According to MACE-MPA-0 (machine-learned potential), Au2CuSn3 in P-6m2 has a bulk modulus B of 70 GPa. According to r2SCAN+rVV10, a neutral In-on-Ga antisite in InGaAl2O6 in R3 (40-atom cell, from the pure elements) (remark: doubtful: it includes the strain energy of another functional's geometry) has an E_form of 0.66 eV. At the PET-OMat-S+D3(BJ) (machine-learned potential) level, the neutral Mo vacancy (next to 6 S) in trigonal Mo₂S₃Se in P-3m1 (36-atom cell, from the pure elements) shows an E_form of 6.34 eV. According to hybrid DFT (HSE06), a (001) film of ZnWO4 (about 7 Å thick, with S for the outermost O) has a calculated band gap of 2.77 eV.